Computed values

formula  space group  system  theory  remark  result
a Ga dangling bond (backed by three N) with Ge in place of the Ga near the interface of SiO2 on the polar faces of GaN  -  0.6 Å into the GaN from interface 1, the Ga face, (0001), of GaN against SiO2  HISS  one site in one model; one charge is only metastable; the carrier is trapped on other atoms nearby; the same calculation in HSE06 missed its lab check  defect transition level (-1/-2) above E$_{V}$ of GaN 4.70 eV
the transition state of the gas-phase silylation MoO2I2 + Si2Cl6 → MoO2(SiCl3)I + SiCl3I  -  singlet path  ωB97X-D3(BJ)  -  d(Si–I) of the forming bond 2.71 Å; Mayer bond order of the forming Si-I bond 0.61
aqueous [Sn(C$_{6}$H$_{4}$O$_{2}$)(OH)$_{3}$(H$_{2}$O)]⁻/[Sn(C$_{6}$H$_{4}$O$_{2}$)(OH)]⁻ redox couple (reduction consumes 2 H⁺ and 2 e⁻ and releases 3 H$_{2}$O)  -  ligand, in any protonation state: catecholate  LC-ωPBE-D3(BJ)/SMD//B3LYP-D4 with no outer waters  the same calculation in ωB97M-V/SMD missed its lab check; the method's mean absolute error on like measurements is 0.44 V  standard electrode potential vs SHE 0.15 V
reaction Ni(CH2CHCH2)(Cp)* → Ni(CH2CCH2)(Cp)* + H* on Ni-terminated δ-Ni2Si(100) (axes b < a < c) precovered with 13.4 Si per nm²  -  surface cell area 1.05 nm²  rev-vdW-DF2  this method missed its lab check on clean surfaces' barriers; the surface itself rearranges; it binds differently on the clean surface  transition-state destabilization relative to the clean surface, both energies referenced to the gas (positive = less stable) 1.95 eV
pre-reactive complex of the abstraction Ta(CH$_{3}$)$_{3}$Cl$_{2}$ + Br → Ta(CH$_{2}$)(CH$_{3}$)$_{2}$Cl$_{2}$ + HBr in the gas phase  -  doublet spin state  ωB97M-V//ωB97X-D3(BJ)  not checked against measurements  relative enthalpy at 298 K (vs. separated reactants) 5.5 kJ/mol
α-cristobalite SiO2(101) with 4.9 single silanols per nm²  -  band of the bend of OH bonded to Si (mixed with the Si-O stretch of OH bonded to Si; motion of the slab's own bonds; the lower in wavenumber of 2 such; one mode per cell) at the reacting site before the step Zn-O-H* + Hf(NMe2)4 → Zn-O-Hf(NMe2)3* + HNMe2 (earlier: ZnMe2 binds at O-H and loses Me as CH4, then H2O replaces the grafted group's Me with OH, releasing CH4), 1.6 nm² cell  rev-vdW-DF2  not checked against measurements  IR band intensity per simulation cell (electric field along the surface normal) 3.2 km/mol
MgZnSe2  P-4m2  W on Mg's site, an ordered alloy, with the pure elements as reservoirs  r2SCAN+rVV10 with HSE06 band edges  not checked against measurements  defect formation energy with E$_{F}$ halfway between the VBM and CBM 5.28 eV; defect charge state q (E$_{F}$ at midgap) 2 e
clean (111) surface of copper  -  O atom (bonded to C and Hf; one of 2 alike) of intact adsorbed Hf(OtBu)4, adsorbed at an areal density of 0.67/nm²  r2SCAN ΔSCF on r2SCAN+rVV10 geometries  its lab check passed, but had no case like this  E$_{B}$(O 1s) (E$_{F}$ = 0, calibrated to one experimental line) 530.99 eV
gaseous OsOF5  -  from the crystal with space group Pna21, 4 formula units per primitive cell  r2SCAN on an unrelaxed geometry taken from a crystal  -  energy gap E(S = 3/2) − E(S = 1/2) 268 kJ/mol
antipolar orthorhombic Pbca HfO$_{2}$ with a scandium cation fraction of 12.5% and a compensating oxygen-vacancy concentration of 3.12% of O sites  -  epitaxial constraint: polar phase (001), biaxial strain 0%, orientation of lowest energy for this phase, 1 SQS, Hf$_{28}$Sc$_{4}$O$_{62}$  r2SCAN+rVV10  -  crystal volume per cation-sublattice site 33.08 Å3; σ$_{in}$-plane, mean (+ tensile, − compressive) 1.1 GPa
reaction Mo(cyclo[CCHCHCHCHCH])* → Mo* + cyclo[CCHCHCHCHCH]* on Mo/Si-terminated tetragonal MoSi2(110)  -  -  harmonic transition-state theory on rev-vdW-DF2  this method missed its lab check on barriers; DFT didn't follow the whole path  log10(k$_{f}$/s⁻¹) at 200 °C -1.6; log10(k$_{f}$/s⁻¹) at 300 °C 0.9; log10(k$_{f}$/s⁻¹) at 400 °C 2.7; log10(k$_{rev}$/s⁻¹) at 300 °C, per site at unit coverages 11.8
surface reaction NHN_ads → NH_ads + N_ads on single-crystal Ir(100)  -  -  RPBE//rev-vdW-DF2  -  barrier height from the adsorbed reactant to the transition state 0.50 eV
amorphous In-Ga-Zn-O (In:Ga:Zn = 4:2:3)  -  O atom (bonded to 2 In and 1 Ga; 3.41 Å from the defect) at an O vacancy (charge +2; the missing O was bonded to 2 In, 1 Ga and 1 Zn; nearest metals In at 2.1 Å, Zn at 2.3 Å, Ga at 2.5 Å, In at 2.7 Å and In at 3.4 Å)  LAK on r2SCAN geometries  such values missed their lab check; a learned potential made the glass  NQCC C_Q for ¹⁷O 3.22 MHz
Mn substituting for Si at the Σ5 (310)[001] symmetric tilt grain boundary in fluorite NiSi$_{2}$  -  solute on the Si site 1.8 Å away from the interface plane, boundary area of 0.92 nm² per solute atom  r2SCAN  not checked against measurements  segregation energy relative to a substitutional site in bulk NiSi$_{2}$ (negative = favorable segregation) 0.29 eV
OsAl  Pm-3m  K on Al's site, rich limits set by the pure elements or spontaneous vacancies, ignoring other compounds  optB86b-vdW on r2SCAN geometries  not checked against measurements  K impurity formation energy in the Os-rich limit, referenced to bulk K 7.26 eV; K impurity formation energy in the Al-rich limit, referenced to bulk K 8.00 eV
dimerized Si$_{0.5}$Ge$_{0.5}$(100)-(2×1) with all dimer atoms singly capped by fluorine  -  etch step (*Si)SiF3 + *Ge-F → *Si-*Ge + SiF4(g), where the two that stay were already bonded before the step (SiF4 leaving, with a neighbour's F; once the site has reacted with 2 F2), Si site with initial bond lengths Si–F 1.56, 1.58, 1.60 Å and Si–Si 2.33 Å, 2.33 Å bond cleaved, 1.22 nm² cell  transition-state theory on r2SCAN+rVV10  this method missed its lab check on barriers; one random arrangement of the alloy  decadic logarithm of the rate coefficient in s⁻¹ for passage over the barrier at 25 °C -3.8; decadic logarithm of the rate coefficient in s⁻¹ for passage over the barrier at 250 °C 3.3; decadic logarithm of the rate coefficient in s⁻¹ for passage over the barrier at 600 °C 7.0
reaction IrCl* → Ir* + Cl* on Al/Ir-terminated IrAl(110) precovered with 6.8 Al(CH3) per nm²  -  surface cell area 1.02 nm²  r2SCAN+rVV10//rev-vdW-DF2  the same calculation in rev-vdW-DF2 missed its lab check on clean surfaces' barriers; only an estimate, as no saddle converged  barrier height from the adsorbed reactant to the transition state 2.24 eV; transition-state destabilization relative to the clean surface, both energies referenced to the gas (positive = less stable) -0.32 eV
O on N's site with added H near the interface of Si3N4 on the polar faces of GaN  -  at a depth of 3.9 Å in GaN, measured from interface 1 between its Ga face (0001) and Si$_{3}$N$_{4}$  HSE06  one site in one model; shallow levels aren't counted  stable charge state q at E$_{F}$ = E$_{V}$ (GaN) 2 e; q (E$_{F}$ at GaN CBM) 0.00 e
elementary step HCOOH(ad) → COOH(ad) + H(ad) on acac-modified Rh(111) (ligand density 1.3 nm⁻²)  -  1.57 nm² cell, acac: acetylacetonate  rev-vdW-DF2  this method missed its lab check on clean surfaces' barriers; the clean surface's value is doubtful; the clean surface's cell may differ in width  transition-state destabilization relative to the clean surface, both energies referenced to the gas (positive = less stable) -0.05 eV
P63mc 4H-SiC with 1.56% substitution of C by Cd (7.6×10²⁰ cm⁻³)  -  r2SCAN cell dimensions of the dopant-free crystal, periodic neutral dopants, h site 4-fold coordinated by Si, local point group 3m, spin-orbit effects excluded  r2SCAN  not checked against measurements  calculated mean energy of the lowest minority-spin Cd p level in the gap (above the valence band edge) 1.75 eV; calculated bottom of the lowest minority-spin Cd p level in the gap (above the valence band edge) 1.67 eV; calculated top of the lowest minority-spin Cd p level in the gap (above the valence band edge) 1.80 eV; filling of the lowest minority-spin Cd p level in the gap 100 %; share on Cd of the lowest minority-spin Cd p level in the gap 27 %
alpha-alumina  R$\bar{3}$c  $\mathrm{Hf_{Al}}$–$\mathrm{V_{Al}}$ complex, charge 0, spin 1, about C1 symmetry, nucleus: O with 4 Al at 1.85 to 2.08 Å, 2.29 Å from the atom with the most spin  HSE06  -  ¹⁷O A$_{iso}$ -17.1 MHz; anisotropic ¹⁷O hyperfine coupling constant b (A∥ = a + 2b) -12.0 MHz; C$_{Q}$(¹⁷O) 3.43 MHz; asymmetry of the EFG tensor 0.72; net unpaired spin inside the atomic Voronoi polyhedron 0.138 electrons; s-orbital spin population in the atom's PAW sphere 0.005 electrons
Hf-site-substituted SrHfO$_{3}$ in the perovskite structure (1 Ce per 8 f.u.)  -  unstressed P$\bar{1}$ structure  LDA  not checked against measurements  calculated bandgap energy 2.62 eV
cubic diamond (carbon)  -  $\mathrm{I_{C}}$  r2SCAN with HSE06 band edges  an unsure finite-size correction; the host's gap may be too narrow  (3+/2+) CTL above the VBM 0.79 eV; (3+/2+) CTL below the CBM 4.51 eV; (2+/+) CTL above the VBM 2.01 eV; (2+/+) CTL below the CBM 3.29 eV
InGaZnO$_{4}$ (IGZO)  P2/m  $\mathrm{Hf_{In}}$–$\mathrm{V_{Ga}}$ complex, cations ordered, In site, first shell of 6 O with mean distance 2.19 Å, m$_{tot}$ = 3 μB at q = +3 and 2 μB at q = +2  DD-r2SCAN  the same atoms are lower as another defect; the spin is unsure; an unsure charge correction; such values missed their lab check  E$_{em}$ for electron capture at q = +3 (vertical, if radiative) 1.56 eV; optical ionization energy (vertical) for electron detrapping from charge +2 4.01 eV; vertical emission energy for radiative hole capture at charge state +2 0.07 eV; E$_{abs}$ for hole photoemission to the valence band from q = +3 (vertical) 2.52 eV